Calculated properties

DFT-LDA gives zinc- and tantalum-codoped wurtzite AlN, with 33.3% and 16.7% of cation sites occupied, respectively (zero stress, one Al24Zn16Ta8N48 special quasirandom structure (SQS)) (remark: functionals disagree widely) an ε⊥^S (static, E ⊥ c) of 10.91 and a c-axis static dielectric constant, strain-clamped of 18.82.
r2SCAN+rVV10 predicts that the reaction La-O + NH3 → La-NH2 + H-O of one molecule with one La-O bond in amorphous phase of LaAlO3 (at one 2.45 Å bond picked as typical, with the attacked La bonded to 6 O, and the leaving O to 1 Al and 3 La at angles of 99°, 112° and 121° to the bond, at the transition state) (remark: a learned potential made the glass; other bonds change too; the attacked bond doesn't fully break; a higher saddle may lie on the way) has a magnitude of the imaginary frequency with all other glass atoms fixed of 83 cm^-1, a separation between the La under attack and the departing O of 2.70 Å, an interatomic distance from the attacked La center to the N of the reacting molecule of 2.57 Å, an interatomic distance between the reacting molecule's N and the migrating H of 1.34 Å and a distance d(O–H) between the leaving and transferred atoms of 1.13 Å.
r²SCAN gives an interstitial Mo atom (Mo_i) in monoclinic HfO2 [P2_1/c] (total magnetization (μB): 2 for q = +2, 1 for q = +1, metastable minimum for q = +1) (remark: the host also self-traps holes; such energies were too low in their lab check) a vertical emission energy for recombination of a valence band hole with the defect in charge state +1 of 1.91 eV and a vertical optical transition energy for hole ionization at q = +2 of 3.59 eV.
r²SCAN predicts that Al/F co-substituted polar orthorhombic HfO2, Al at 6.25% of the cation sublattice and F at 3.12% of the anion sublattice (stress-free boundary conditions, one quasirandom Hf30Al2O62F2 simulation cell, whole-cell polarization switching that swaps polar and spacer layers) (remark: not checked against measurements) has a polarization switching barrier of 46.6 meV per formula unit, a total energy change on polarization reversal with the dopant configuration frozen of 29.9 meV per formula unit and a c-axis spontaneous polarization, half the polarization change on switching of 43.0 μC cm⁻².
harmonic transition-state theory on RPBE//rev-vdW-DF2 predicts that the dissociation of adsorbed CH3CH(CH3)OH into adsorbed CH3CH(CH3)O and H on Rh(111) has a log10 k_fwd (s⁻¹) at 200 °C of 4.8, a log10 k_fwd (s⁻¹) at 300 °C of 6.2, a log10 k_fwd (s⁻¹) at 400 °C of 7.2, a lg(k_rev/s⁻¹) at 300 °C, site-normalised, unit coverages of 5.8 and a common logarithm of the reaction probability per molecule striking the surface from the gas at 300 °C of -11.3.
LAK gives Cr5B3 [I4/mcm] (r2SCAN structure) a G/A (ballistic) across (001) of 0.959 ×10¹⁵ S/m², a G/A (ballistic) across (100) of 0.880 ×10¹⁵ S/m², a G/A (ballistic) across (110) of 0.882 ×10¹⁵ S/m², a G/A (ballistic) across (101) of 0.919 ×10¹⁵ S/m² and a G/A (ballistic) across (111) of 0.910 ×10¹⁵ S/m².
optB88-vdW//r2SCAN+rVV10 predicts that bis(ethylcyclopentadienyl)ruthenium adsorbed on a full inhibitor layer of butanal (bound by butanal → C4H8O*; 0.9 per nm²) on amorphous Si3N4 with 4.3 NH2 and 4.3 NH per nm² (1.16 nm² cell) (remark: not checked against measurements; one patch of a glass that a learned potential made; the slab has a lower form) has a molecular adsorption energy (negative if bound) of -1.29 eV.
optB86b-vdW gives a 6-layer stack of BN in Ab Bc Ca Ab Bc Ca stacking (bottom-up stacking notation, uppercase anions) (remark: not checked against measurements) an avg. ESP at layer 2 atoms minus avg. ESP at layer 1 atoms (bottom-up numbering) of 163.2 mV, an avg. ESP at layer 3 atoms minus avg. ESP at layer 2 atoms (bottom-up numbering) of 147.4 mV, an avg. ESP at layer 4 atoms minus avg. ESP at layer 3 atoms (bottom-up numbering) of 146.3 mV, an avg. ESP at layer 5 atoms minus avg. ESP at layer 4 atoms (bottom-up numbering) of 144.9 mV and an avg. ESP at layer 6 atoms minus avg. ESP at layer 5 atoms (bottom-up numbering) of 117.8 mV.
HSE gives ZrO2 in the polar orthorhombic Pca2_1 structure with Ce replacing 12.5% of the cations, the dopants filling adjacent (001) cation planes of the polar phase in turn (variable-cell relaxation to zero stress, Zr28Ce4O64 supercell) (remark: not checked against measurements) a lattice parameter a of 5.304 Å, a lattice parameter b of 5.110 Å and a c-axis lattice constant of 5.133 Å.
DD-PBE0 on HSE06 geometries predicts that substitutional Mn (Mn_Si) in Si-I (charge -1, spin 2, about Cs symmetry, nucleus: Si with 3 Si at 2.32 to 2.36 Å and 1 Mn at 2.43 Å, 2.43 Å from the atom with the most spin, mean of 2 alike) (remark: may be spin-contaminated) has a local spin population from Voronoi analysis of -0.014 electrons.
ωB97X-D3(BJ) predicts that gaseous Zr(NMe2)(OH)3⁺ (doublet, cation of: (dimethylamido)trihydroxozirconium) has a zero-point vibrational energy of 3.235 eV.
HSE06 (partly with r2SCAN force constants) + T-matrix and Boltzmann transport predicts that Na substituting for Al (Na_Al) in corundum (Al2O3) (charge state -2, free-carrier scattering neglected, directionally averaged) (remark: the same calculation in r2SCAN missed its lab check on dopants that give free carriers; the defect's scattering is probably a little low) has a κL at 300 K with 1 × 10¹⁷ defects/cm³ of 37.3 W/m·K, a phonon thermal conductivity at 300 K and a defect density of 1 × 10¹⁸ cm⁻³ of 37.3 W/m·K, a 300 K lattice thermal conductivity at a defect density of 1E19 cm-3 of 36.7 W/m·K, a lattice thermal conductivity κL (300 K, 1e20 defects/cm³) of 32.2 W/m·K and a lattice thermal conductivity (LTC) with 1 × 10^21 defects/cm^3 at T = 300 K of 20.2 W/m·K.
RPBE on rescaled r2SCAN geometries gives an isolated 0.41 nm thick (111) slab of Cu [Fm-3m] (2-monolayer film, J ∥ [1-21], 300 K) (remark: not checked against measurements) a Sharvin conductance per width GSh/W at a Fermi-level offset of -0.2 eV of 5.67 G₀/nm, a Sharvin conductance per width GSh/W at a Fermi-level offset of -0.1 eV of 6.18 G₀/nm, a Sharvin conductance per width GSh/W at a Fermi-level offset of +0.1 eV of 6.41 G₀/nm and a Sharvin conductance per width GSh/W at a Fermi-level offset of +0.2 eV of 6.48 G₀/nm.
transition-state theory on rev-vdW-DF2//r2SCAN+rVV10 predicts that the reaction RuO4 → RuO3* + O* at a full inhibitor layer of pyrrole (bound by pyrrole → C4H4N* + ½ H2; 3.9 per nm²), less one molecule per cell, on bare TiN(100) slab (cell footprint 1.78 nm², gas pressure set to 10 Pa) (remark: not checked against measurements; an unconfirmed saddle; other bonds change too; the inhibitors move aside, over an unknown barrier; with estimated vibrations) has a log10(k_−1/s⁻¹) for the reverse step at 250 °C of -7.3.
r2SCAN-D4//ωB97X-D3(BJ) gives IrOI⁺ formation from gas-phase IrOI2 (e⁻ + IrOI2 → IrOI⁺ + I + 2e⁻) (remark: not checked against measurements; includes a large, rough spin-orbit shift; a ground state's spin is unsure) a 0 K thermochemical limit for the reaction of 11.58 eV.
HSE predicts that wurtzite AlN with Ga on 8.33% of the cation sites and Gd on 8.33% of the cation sites (stress-free, one quasi-random Al40Ga4Gd4N48 cell) (remark: the same calculation in r2SCAN+rVV10 missed its lab check) has an ε∞ (E ⊥ c) of 4.51 and an out-of-plane optical dielectric constant (parallel to c) of 4.63.
PBE0-D3(BJ)//ωB97X-D3(BJ) gives the gas-phase dissociation Zr(SMe)4 → Zr(SMe)3 + SMe (remark: not checked against measurements) a bond strength (BDE, 0 K) of 3.62 eV.
RPBE gives a Ge-vacancy complex (Ge_Co–Va_Co) in hcp Co (ground-state configuration along the migration path) a site-projected magnetic moment at the solute, μ_solute of -0.1 μB and a defect-induced change in total magnetic moment of -3.5 μB.
PBEsol ΔSCF on r2SCAN+rVV10 geometries gives an N atom (in Cl3H3MoN2; bonded to H, N and Mo) of the adsorbed product of the step O-MoCl4* + N2H4 → O-MoCl3(NHNH2)* + HCl (earlier: MoCl5 binds at O-H and loses Cl as HCl) on SiO2(101) (α-cristobalite, single SiOH: 4.9 nm⁻²) (θ = 0.61 nm⁻²) (remark: not checked against measurements; the product may have lower forms) a BE(N 1s) − BE(N 1s, N bonded to 2 H and N in N2H4 gas) of -0.23 eV.
scalar-relativistic PBE0 gives the isolated neutral In–Hg diatomic system (head-on approach along the lowest potential curve found, at the stated c.m. energy) (remark: not checked against measurements) a r_min at 1 eV of 2.303 Å, a r_min at 3 eV of 2.096 Å, a r_min at 10 eV of 1.829 Å, a r_min at 30 eV of 1.571 Å, a r_min at 100 eV of 1.283 Å and a r_min at 300 eV of 1.022 Å.
CCSD(T) with measured sublimation enthalpies and rev-vdW-DF2's formation energy of the solid predicts that the reaction Ni(dmap)2(g) + SiH2Cl2(g) → NiSi(s) + 2 CH3N(CH3)CH2C(CH3)O(g) + H2(g) + 2 HCl(g) (dmap: 1-dimethylamino-2-propoxide) has an enthalpy change of the reaction at 298 K of 1.73 eV.
r²SCAN predicts that an O atom (bonded to 3 Ga; 2.73 Å from the defect) at an O vacancy (charge 0; the missing O was bonded to 3 Ga; nearest metals Ga at 1.6 Å, Ga at 1.6 Å, Ga at 3.0 Å, Ga at 3.1 Å and Ga at 3.8 Å) in Ga2O3 (amorphous) (remark: such values missed their lab check; a learned potential made the glass; the sign means little, as η is near 1) has a ¹⁷O quadrupolar coupling constant C_Q of -3.82 MHz and an EFG tensor asymmetry of 0.90.
PBEsol (partly with r2SCAN force constants) + T-matrix and Boltzmann transport gives Zn on C's site in C [Fd-3m] (charge +1, 3 unpaired electrons, no free-carrier scattering) (remark: the same calculation in r2SCAN missed its lab check on dopants that give free carriers; leaves out scattering by the defect's spin or reorientation; rough, as it's largely extrapolated to long waves; from a small supercell, whose images affect the defect strongly) a lattice thermal conductivity (LTC) with 1 × 10^21 defects/cm^3 at T = 300 K of 167 W/m·K.
r2SCAN+rVV10//rev-vdW-DF2 predicts that the reaction RuCl4* + H* → RuCl3* + HCl* on Al-terminated RuAl(100) (remark: the same calculation in rev-vdW-DF2 missed its lab check; only an estimate, as no saddle converged) has an ETS − EIS, with the reactants adsorbed separately as the initial state of 2.78 eV.